Simulation summary

formula & symmetry & case & theory & remark & result \\
\hline
Cd1 Rh1 Ru1 Sn1 & F-43m, no. 216 & - & HSE06 & - & electronic DOS in a window of about ±0.2 eV centered on the Fermi energy 0.253 states/eV per atom; mean Fermi speed 9.130 10⁵ m/s; G_VRH 88.27 GPa; aggregate Young's modulus Y (VRH) 228.5 GPa; c11 284.6 GPa; c12 135.5 GPa \\
B1 In4 Sb5 & Imm2, no. 44 & - & PBEsol & - & S-wave velocity of the polycrystalline material 2.028 km s⁻¹; ΘD (elastic) 215.3 K \\
ordered Mg0.5Cd0.25Hg0.25Se & Pm, no. 6 & - & PBEsol & - & minimum optical phonon frequency ω_min at the Γ point (imaginary modes negative) 20.85 cm^-1 \\
Cl6 Fr2 Ga1 Tl1 & Fm-3m, no. 225 & lattice parameters set to Fr2TlInCl6 values & HSE06 & - & theoretical bandgap 3.88 eV \\
Au5Ni & P4/mmm & on the lattice of Pt5Ni & r²SCAN & without LO-TO splitting & highest-frequency Γ mode without LO–TO splitting 268 cm^-1 \\
V3 W2 & I4/mmm, no. 139 & - & PET-OMat-S (machine-learned potential) & - & formation enthalpy -0.06 eV per atom \\
Al1 Mg1 Zn1 & I4mm, no. 107 & - & PBEsol & without LO-TO splitting & highest-frequency Γ mode without LO–TO splitting 248 cm^-1 \\
As2 Ba1 P1 & C2/m, no. 12 & - & PBEsol & - & atomic volume 25.9 Å^3/atom \\